Simulation summary

Li4CdP2 (R-3m, rhombohedral) / rSCAN / theoretical lowest direct bandgap: 1.644 eV
C2HgN2 (I-42d, tetragonal), sheared by +3% between the [110] and [001] axes / rev-vdW-DF2 (remark: doubtful: it relaxed to a cell whose proportions differ from the given one's by over 8%) / theoretical lowest direct bandgap: 4.580 eV
Pb2Mg5S4Se3 (R3m) / HSE / theoretical lowest direct bandgap: 1.728 eV
C14H12Br4 (P-1) / HSE06+D3 / theoretical lowest direct bandgap: 3.675 eV
CS14 (R-3m, rhombohedral), pressure: 1.5 GPa / HSE06+D3 / theoretical lowest direct bandgap: 3.546 eV / harmonic mean of the directional hole effective masses: 2.253 m_e
C4H8N2O3 (P2_1, monoclinic) / DSH / theoretical lowest direct bandgap: 8.814 eV
Cs4RbCuSb2 (R-3m, rhombohedral), ε_[1-100] = -1%, uniaxial / GGA-PBEsol / theoretical lowest direct bandgap: 1.076 eV
CH3SiNO (Pnma, orthorhombic), pressure: 6 GPa / DD-r2SCANH / theoretical lowest direct bandgap: 8.323 eV
Hf2SnS4Se2 (P3m1, trigonal) / r2SCANh / theoretical lowest direct bandgap: 2.200 eV / median optical transition energy: 5.817 eV
Ca3AlN3 (Cmcm, orthorhombic), keeping the Ca3MnN3 lattice / HSE / theoretical lowest direct bandgap: 1.444 eV
C4H12Al2B12Cl12 (P2_1/c, monoclinic) / DD-r2SCANH / theoretical lowest direct bandgap: 6.185 eV
SiF4 (C2/c, monoclinic) / MGGAC / theoretical lowest direct bandgap: 9.512 eV